Simulation summary

Crystal, Case, Theory, Scissile Co–O bond distance [angstrom], Mayer bond index of the Co-O bond that the reaction cleaves, Scissile Si–I bond distance [angstrom], Mayer bond index of the Si-I bond that the reaction cleaves, d(Co–I) for the bond formed by the reaction [angstrom], Cobalt-iodine bond order from Mayer analysis for the bond that the reaction forms
the transition state of the gas-phase ligand exchange Co(acac)2 + SiH2I2 → Co(acac)I + SiH2IOC(CH3)(CHC(CH3)(O)), "quartet path, step 1 of 2; acac: acetylacetonate", ωB97X-D3(BJ), 1.97, 0.76, 2.45, 1.02, 2.82, 0.36